Calculated properties

Q: What does r2SCAN+rVV10 give for the reaction Hf(MeCp)2Me(OMe) → Hf(MeCp)2(OMe)* + Me* (Hf(MeCp)2Me(OMe) = methoxo(methyl)bis(methylcyclopentadienyl)hafnium) at a full inhibitor layer of acetylacetone (enol) (bound by Hacac → C5H7O2* + ½ H2; 2.5 per nm²) on clean Ru(0001) (1.57 nm² cell) (remark: not checked against measurements)?
A: The reaction energy (from the separated reactants to the adsorbed products) is -0.60 eV.

Q: What does r2SCAN+rVV10//rev-vdW-DF2 give for the reaction BH3* + Cl* → BH2* + HCl* on the Mo(321) surface (remark: not checked against measurements)?
A: The reaction energy (each species adsorbed separately) is 2.27 eV.